β-Si₃N₄(0001) with 6.0 × 10^14 cm⁻² NH₂ and 6.0 × 10^14 cm⁻² NH, etch step (*N)2(*NH)SiF + HF(g) + HF(g) → (*N)2SiF2···*NH2 + HF(g) (HF adding across the Si-N back bond (to *NH), with a second HF as the proton's relay), surface unit cell of 1.50 nm² by rev-vdW-DF2//r2SCAN+rVV10 (remark: not checked against measurements; a proton is already shared or passed in the adsorbed state) => E_ads of both molecules together before reaction (negative if bound) -1.62 eV